First-principles data

Within rev-vdW-DF2, Ti(cyclo[CCHCHCHCH]) on Ti₅Si₃(0001) (Ti/Si-terminated) (remark: the program warned about an electronic state) is found to have a Δφ on adsorption at 1.44 nm² per adsorbate of -0.49 eV and a highest harmonic vibrational frequency of the adsorbate of 3136 cm⁻¹.
Within rev-vdW-DF2, TiBr₄ adsorbed on Al-terminated Al₃Ti(110) precovered with 17.9 Ti per nm² (1.4 nm² cell) (remark: the surface itself rearranges; the program warned about an electronic state; the layer rearranges into a lower form than its reference; a pose with a barely broken bond is lower; an adsorbed state may be short-lived; it may split as it lands) is found to have an adsorption-induced work function shift Δφ of 0.12 eV and a highest harmonic vibrational frequency of the adsorbate of 196 cm⁻¹.